{"compound": "bare Cu(110)", "system": "recoil ejection of Cu from the surface, kick 25° from the outward normal at a random open azimuth to the Cu atom, which has 7 Cu-Cu bonds to the surface and is outermost, 0.72 nm² cell at 0 K, one trajectory after a recoil of 6.516 eV", "method": "r2SCAN molecular dynamics", "magnetization integrated over the atomic spheres of the Cu at 130.84 fs [μ_B]": 0.20, "magnetization integrated over the atomic spheres of the Cu at 167.59 fs [μ_B]": 0.26}